{"formula": "aqueous [Mo(H3SiO4)(OH)3(H2O)] complex", "case": "trigonal bipyramidal, triplet, ligand bound by 1 O, protonated at O ×3; ligand, in any protonation state: silicate", "xc": "B3LYP-D4/C-PCM with no outer waters", "largest harmonic vibrational wave number ν̃ [cm⁻¹]": 3814}
{"formula": "[Y(C2H6O7P2)(H2O)7]+ in water", "case": "capped square antiprismatic, singlet, ligand bound by 2 phosphoryl O, protonated at alcohol O and phosphoryl O ×2; ligand, in any protonation state: 1-hydroxyethane-1,1-diphosphonate", "xc": "B3LYP-D4/C-PCM with no outer waters", "largest harmonic vibrational wave number ν̃ [cm⁻¹]": 3844}